α-ThSi2-type CaSi2, point defect La_Ca, 1-in-10 replacement; r²SCAN+SOC; density of electronic states g(E) within roughly 0.4 eV on either side of the Fermi level 0.258 states/eV per atom
La4InTe3 (space group I4/mmm), (100) surface, 16.0 Å film; HSE12 (remark: doubtful: it includes the strain energy of another functional's geometry); E_surf 0.51 J/m2
Cd6Se5Te (space group P31m), (10-10) slab, t_film = 6.5 Å; PET-OMAD-S (machine-learned potential); E_surf 0.31 J/m2
V2W5C2N5 (space group P3m1); GGA-PBEsol; bulk modulus K 387 GPa